Crystal; Case; Functional; Remark; Shortest distance from the molecule's O to the surface's Cu [angstrom]; Shortest distance from the molecule's H to the surface's O [angstrom]; Total Bader charge of the adsorbed molecule [e]
bare Cu(111) surface; "H2O adsorbed on a full inhibitor layer of butylphosphonic acid (bound by BuPO3H2 → PC4H10O3* + ½ H2; 5.4 per nm²), 1.48 nm² cell"; r2SCAN+rVV10; includes a rearrangement of the surface; 1.99; 1.62; 0.05